DFT results

1. NbRhPd$_{2}$ (P4/mmm): r2SCAN reflectance (450 nm) 65 %, reflectance (550 nm) 65 %, reflectance (633 nm) 64 %, reflectance (650 nm) 64 %
2. YAu3In (Pmmn): r2SCAN reflectance (450 nm) 53 %, reflectance (550 nm) 58 %, reflectance (633 nm) 65 %, reflectance (650 nm) 67 %
3. Y$_{2}$Ag$_{2}$Au (I4/mmm): r2SCAN reflectance (450 nm) 41 %, reflectance (550 nm) 46 %, reflectance (633 nm) 53 %, reflectance (650 nm) 52 %
4. YSc4Ni5 (P4/mmm): r2SCAN reflectance (450 nm) 38 %, reflectance (550 nm) 36 %, reflectance (633 nm) 43 %, reflectance (650 nm) 46 %
5. ordered Hf$_{0.75}$Ti$_{0.25}$ (Imm2): r2SCAN reflectance (450 nm) 55 %, reflectance (550 nm) 61 %, reflectance (633 nm) 58 %, reflectance (650 nm) 57 %
6. YIrZn$_{2}$ (Pnma): r2SCAN reflectance (450 nm) 52 %, reflectance (550 nm) 48 %, reflectance (633 nm) 48 %, reflectance (650 nm) 48 %
7. LaYPd$_{2}$In$_{4}$ (Amm2): r2SCAN reflectance (450 nm) 52 %, reflectance (550 nm) 55 %, reflectance (633 nm) 55 %, reflectance (650 nm) 55 %
8. Rh$_{5}$Zn$_{3}$ (Cmmm): r2SCAN reflectance (450 nm) 60 %, reflectance (550 nm) 68 %, reflectance (633 nm) 70 %, reflectance (650 nm) 70 %
9. C40 TaSi2 (P6222): r2SCAN reflectance (450 nm) 54 %, reflectance (550 nm) 51 %, reflectance (633 nm) 46 %, reflectance (650 nm) 46 %
10. NiCu$_{3}$ (Pmmn): r2SCAN reflectance (450 nm) 60 %, reflectance (550 nm) 63 %, reflectance (633 nm) 65 %, reflectance (650 nm) 65 %
11. IrPd$_{3}$B$_{2}$ (Pm): r2SCAN reflectance (450 nm) 43 %, reflectance (550 nm) 49 %, reflectance (633 nm) 51 %, reflectance (650 nm) 51 %
12. Mg$_{2}$PdAl$_{6}$ (P$\bar{3}$m1): r2SCAN reflectance (450 nm) 73 %, reflectance (550 nm) 68 %, reflectance (633 nm) 72 %, reflectance (650 nm) 72 %
13. TaGa2Al (I-4m2): r2SCAN reflectance (450 nm) 56 %, reflectance (550 nm) 51 %, reflectance (633 nm) 53 %, reflectance (650 nm) 53 %
14. Rh$_{4}$PtZn$_{2}$Ga (P4/mmm): r2SCAN reflectance (450 nm) 59 %, reflectance (550 nm) 62 %, reflectance (633 nm) 63 %, reflectance (650 nm) 63 %
15. Hf$_{4}$C$_{3}$P (R$\bar{3}$m): r2SCAN reflectance (450 nm) 41 %, reflectance (550 nm) 40 %, reflectance (633 nm) 41 %, reflectance (650 nm) 43 %
16. Sc$_{2}$Zr (Cmcm): r2SCAN reflectance (450 nm) 58 %, reflectance (550 nm) 56 %, reflectance (633 nm) 58 %, reflectance (650 nm) 57 %